{"formula": "ordered Ba₀.₅Sr₀.₅As", "sg": "No. 189", "xc": "r2SCAN+rVV10 and r2SCAN", "remark": "signs depend on the cell's orientation", "piezoelectric matrix element e11 (stress-charge form) [C/m²]": -0.17}
{"formula": "Ag2CdSiS4", "sg": "Pmn21", "xc": "r2SCAN", "remark": "signs depend on the cell's orientation", "piezoelectric matrix element e15 (stress-charge form) [C/m²]": -0.19, "piezoelectric matrix element e24 (stress-charge form) [C/m²]": -0.23, "piezoelectric matrix element e31 (stress-charge form) [C/m²]": -0.17, "piezoelectric matrix element e32 (stress-charge form) [C/m²]": -0.25, "piezoelectric matrix element e33 (stress-charge form) [C/m²]": 0.47}